DFT results

Na2HgSiSeTe3 (Cm, no. 8) / PET-OMat-S (machine-learned potential) / heat of formation -0.47 eV per atom
La2Ru4ZnGe3 (P-4m2) / DFT (PBEsol) / average volume per atom 18.2 A^3/atom
GeSbSe3 (R-3, no. 148), ε_[1-100] = +1%, uniaxial / PET-OMat-S+D3(BJ) (machine-learned potential) / average volume per atom 26.1 A^3/atom
BaSrGe4P4 (P2/m) / rVV10 / bulk modulus B_0 44 GPa
CuAgCdSnS2Te2 (C2) / DFT (r2SCAN) / heat of formation -0.35 eV per atom
Cd4HgTe5 (R3m) / PET-MAD-S 1.6 (machine-learned potential) (remark: without LO-TO splitting) / highest optical phonon frequency at Γ 157 cm^-1
LiBiF4 (I41/amd, no. 141) / DFT (r2SCAN) (remark: without LO-TO splitting) / highest optical phonon frequency at Γ 455 cm^-1
TiWS2Se2 (P-3m1), at 6 GPa / DFT (LDA) / calculated band-gap energy 0.00 eV